Computed values

Ni6CuGe (P-6m2, #187), iron on the nickel site (FeNi) (site 1 of 2), 1 in 18; HSE06 hybrid DFT (remark: doubtful: it includes the strain energy of another functional's geometry); substitution energy E_sub -0.5 eV
TaNbWCo9 (C2, #5), titanium on the niobium site (TiNb), 1 in 4; r2SCAN meta-GGA; substitution energy E_sub -0.6 eV
Ba2Pt5Ga4 (Fmmm, #69), cadmium on the gallium site (CdGa), 1 in 12; HSE06 hybrid DFT; substitution energy E_sub 0.9 eV
Zr2Ni2GeSb (Fdd2, #43), hafnium on the zirconium site (HfZr), 1 in 8; r2SCAN meta-GGA; substitution energy E_sub 0.3 eV
TiSn3S8 (P-3m1), N substituting for S (site 3 of 4), 1 in 24; mBEEF (remark: doubtful: it includes the strain energy of another functional's geometry); substitution energy E_sub 2.6 eV
NbRhCu4 (F-43m), Ir substituting for Rh, 1 in 4; vdW-DF-cx (remark: doubtful: it includes the strain energy of another functional's geometry); substitution energy E_sub 0.0 eV
HgSbTeI (Cm, #8), gallium on the mercury site (GaHg), 1 in 6; HSE06 hybrid DFT (remark: doubtful: it includes the strain energy of another functional's geometry); substitution energy E_sub 0.7 eV
Sc4SbTe3 (C2/m, #12), selenium on the tellurium site (SeTe) (site 1 of 2), 1 in 18; DFT (PBEsol); substitution energy E_sub -0.7 eV
1T-HfTe2 (P-3m1), Na substituting for Hf, 1 in 9; rVV10; substitution energy E_sub 1.9 eV
AuCu3Zn4 (P4/mmm), In substituting for Zn, 1 in 16; DFT (PBEsol); substitution energy E_sub 0.6 eV
WCr4Al (F-43m), Co substituting for Cr, 1 in 16; r2SCAN meta-GGA; substitution energy E_sub 0.3 eV
Ca2GeS4 (Ama2, #40), tin on the germanium site (SnGe), 1 in 4; PET-OMat-S+D3(BJ) (machine-learned potential); substitution energy E_sub 0.2 eV